Ba₂PtAu₂ (Cmce), (110) surface
functional: r2SCAN
WF: 1.73 eV

TiO(SO₄) (C2/c)
functional: r2SCAN
magnetic moment per atom: 0.00 μB/atom

NaRuO₄ (I4₁/a)
functional: r2SCAN
compression modulus: 34 GPa

W₇S₃₀ (P1)
functional: HSE06+D3
average volume per atom: 21.7 A^3/atom